{"compound": "NaCoS2O8", "space_group": "C2/m, No. 12", "method": "HSE06", "sizes of the largest moments within atomic spheres (Co) [μB]": 3.14}
{"compound": "La2HTe2F", "space_group": "P-6m2, No. 187", "method": "r2SCAN", "electron density of states mass [m_e]": 0.40, "effective density of conduction states at 300 K [per cm³]": 6.3e+18, "distance to the next conduction band [eV]": 0.95, "hole mass [m_e]": 1.1, "hole density of states mass [m_e]": 1.7, "effective density of valence states at 300 K [per cm³]": 5.8e+19}
{"compound": "Ni10ScCa", "space_group": "Pmmm, No. 47", "method": "r2SCAN", "electrons per atom (filled shells, Sc 3d)": 1.8, "band centre from the Fermi level (filled shells, Sc 3d) [eV]": -2.51, "electrons per atom (filled shells, Ni 3d)": 8.9, "band centre from the Fermi level (filled shells, Ni 3d) [eV]": -1.98}
{"compound": "NaSbCO7S", "space_group": "P2_1, No. 4", "method": "r2SCAN", "nearest neighbours (C–O) [Å]": 1.21, "nearest neighbours (S–O) [Å]": 1.45, "nearest neighbours (Sb–O) [Å]": 2.03, "nearest neighbours (Na–O) [Å]": 2.23}
{"compound": "wurtzite-stannite SnHgAg2Se4", "method": "HSE06 + SOC", "hole mass in the heaviest direction [m_e]": 1.3, "hole density of states mass [m_e]": 0.53, "effective density of valence states at 300 K [per cm³]": 9.6e+18}
{"compound": "Au3AgMg4Sr2", "space_group": "P-4m2, No. 115", "method": "r2SCAN", "states at the Fermi level [per eV per atom]": 0.47}
{"compound": "SnCu14Ni", "space_group": "Amm2, No. 38", "method": "r2SCAN", "mean Bader basin volume (Ni) [Å³]": 12.0, "mean Bader basin volume (Cu) [Å³]": 11.7, "mean Bader basin volume (Sn) [Å³]": 15.6}
{"compound": "CuRh3Cr2", "space_group": "P4/mmm, No. 123", "method": "r2SCAN", "remark": "metallic, and in good metals electrons carry most of the heat", "bulk over shear modulus": 2.12, "longitudinal sound speed [km/s]": 5.67, "transverse sound speed [km/s]": 3.05, "mean sound speed [km/s]": 3.41, "Debye temperature [K]": 428, "minimum lattice thermal conductivity [W/(m K)]": 1.2}
{"compound": "Ag3Ru(NH3)6(CN)6·2H2O", "space_group": "P-1, No. 2", "method": "r2SCAN+rVV10", "mean Bader basin volume (Ag) [Å³]": 24.0, "mean Bader basin volume (Ru) [Å³]": 12.9, "mean Bader basin volume (C) [Å³]": 12.9, "mean Bader basin volume (O) [Å³]": 18.0, "mean Bader basin volume (N) [Å³]": 16.8, "mean Bader basin volume (H) [Å³]": 3.0}
{"compound": "RhInTeO6", "space_group": "P-31c, No. 163", "method": "r2SCAN", "electron density of states mass [m_e]": 0.37, "effective density of conduction states at 300 K [per cm³]": 5.7e+18, "distance to the next conduction band [eV]": 1.74, "hole mass [m_e]": 5.3, "hole density of states mass [m_e]": 15, "effective density of valence states at 300 K [per cm³]": 1.4e+21}
{"compound": "CuNi", "space_group": "P4/nmm, No. 129", "method": "r2SCAN", "electrons per atom (filled shells, Ni 3d)": 8.8, "band centre from the Fermi level (filled shells, Ni 3d) [eV]": -2.14, "electrons per atom (filled shells, Cu 3d)": 9.8, "band centre from the Fermi level (filled shells, Cu 3d) [eV]": -3.01}
{"compound": "PbCrSbO6", "space_group": "P-31c", "method": "HSE06", "computed band gap [eV]": 1.22}
{"compound": "RbHB2P2O9", "space_group": "P21/c", "method": "r2SCAN + SOC", "valence spin splitting [meV]": 0.00, "valence spin splitting coefficient α [eV Å]": 0.00, "conduction spin splitting [meV]": 0.00, "conduction spin splitting coefficient α [eV Å]": 0.00}
{"compound": "CaSeO3", "space_group": "P2_1/c, No. 14", "method": "r2SCAN+rVV10", "nearest neighbours (Se–O) [Å]": 1.68, "nearest neighbours (Ca–O) [Å]": 2.30}
{"compound": "Ti4AlSe4S4", "space_group": "F-43m, No. 216", "method": "r2SCAN", "volume [Å³ per atom]": 21.4}
{"compound": "ZnFe3Sb12", "space_group": "R-3, No. 148", "method": "r2SCAN", "field gradient Vzz (Fe) [×10²¹ V/m²]": -4.62, "field gradient's asymmetry (Fe)": 0.66, "field gradient Vzz (Zn) [×10²¹ V/m²]": 0.30, "field gradient's asymmetry (Zn)": 0.00, "quadrupole coupling size (Zn) [MHz]": 0.882, "highest NQR line (Zn) [MHz]": 0.264}